Calculated properties

Compound  Symmetry  Functional  Δn at 230 nm (for hν < direct E$_g$)  sub-direct-gap refractive index n(230 nm)
Cs$_2$MgI$_2$Cl$_2$  I4/mmm, #139  r2SCAN+rVV10 with independent particles and G0W0's gap, at 230 nm  0.067  1.90